Calculations on a S interstitial defect (S_i) in Hf5Si3N (P6_3/mcm) with r2SCAN (remark: with one N atom pushed out of its site) yield a volume that one added S atom takes up of 17.9 Å³.
Calculations on interstitial S in PtB (R-3m) with r2SCAN yield a volume that one added S atom takes up of 27.9 Å³ and a change of the cell's net moment with one S atom added of 0.00 μB.
Calculations on interstitial S in Ta3Al2C (P4132) with r2SCAN (remark: with one C atom pushed out of its site) yield a volume that one added S atom takes up of 20.2 Å³.
Calculations on a S interstitial defect (S_i) in Sc2CuGa8 (P4/mmm) with r2SCAN (remark: with one Ga atom pushed out of its site) yield a volume that one added S atom takes up of 26.4 Å³.
Calculations on interstitial S in TaW7 (Im-3m) with r2SCAN yield a volume that one added S atom takes up of 20.1 Å³ and a change of the cell's net moment with one S atom added of 0.00 μB.
Calculations on interstitial S in Nb2Mo2AlC3 (P63/mmc) with r2SCAN yield a volume that one added S atom takes up of 10.9 Å³ and a change of the cell's net moment with one S atom added of 0.00 μB.
With r2SCAN, we obtain for a S interstitial defect (S_i) in CaGdO2 (R-3m) (remark: with one O atom pushed out of its site) a volume that one added S atom takes up of 34.1 Å³.
With r2SCAN, we obtain for a S interstitial defect (S_i) in Ir3Si2 (P-3m1) (remark: with one Si atom pushed out of its site) a volume that one added S atom takes up of 10.0 Å³.
Calculations on a S interstitial defect (S_i) in HfTaN2 (Pbcm) with r2SCAN (remark: with one N atom pushed out of its site) yield a volume that one added S atom takes up of 23.0 Å³.
Calculations on a S interstitial defect (S_i) in Ti2InN (P6_3/mmc) with r2SCAN yield a volume that one added S atom takes up of 29.8 Å³ and a change of the cell's net moment with one S atom added of 0.00 μB.
With r2SCAN, we obtain for interstitial S in Cu2ZrSn (P63/mmc) a volume that one added S atom takes up of 24.8 Å³ and a change of the cell's net moment with one S atom added of 0.00 μB.
With r2SCAN, we obtain for a S interstitial defect (S_i) in PdGe64 (R-3m) a volume that one added S atom takes up of 25.1 Å³ and a change of the cell's net moment with one S atom added of 0.00 μB.
Calculations on a S interstitial defect (S_i) in Ti3SiN2 (P6_3/mmc) with r2SCAN (remark: with one N atom pushed out of its site) yield a volume that one added S atom takes up of 17.8 Å³.
With r2SCAN, we obtain for a S interstitial defect (S_i) in Zr3Cu3O (Fd-3m) a volume that one added S atom takes up of 14.5 Å³ and a change of the cell's net moment with one S atom added of 0.00 μB.
Calculations on interstitial S in Ba5Co4MnO14 (P21) with r²SCAN+U yield a volume that one added S atom takes up of 24.0 Å³ and a change of the cell's net moment with one S atom added of -4 μB.
With r²SCAN+rVV10, we obtain for a S interstitial defect (S_i) in Nb2Te3 (C2/m) a volume that one added S atom takes up of 111.4 Å³ and a change of the cell's net moment with one S atom added of 0.00 μB.
With r2SCAN, we obtain for interstitial S in Sc3ZrN3 (I-43m) (remark: with one N atom pushed out of its site) a volume that one added S atom takes up of 11.3 Å³.
With r2SCAN, we obtain for a S interstitial defect (S_i) in Zr4SiC3 (P6_3/mmc) (remark: with one Si atom pushed out of its site) a volume that one added S atom takes up of 4.8 Å³.
With r2SCAN, we obtain for interstitial S in scheelite-type YVO4 (I41/a) a volume that one added S atom takes up of 20.7 Å³ and a change of the cell's net moment with one S atom added of 2 μB.
With r2SCAN, we obtain for a S interstitial defect (S_i) in V4C (I4_1/amd) (remark: with one C atom pushed out of its site) a volume that one added S atom takes up of 13.4 Å³.
With r2SCAN, we obtain for a S interstitial defect (S_i) in Sc2Zr3N4 (P-3m1) (remark: with one N atom pushed out of its site) a volume that one added S atom takes up of 10.2 Å³.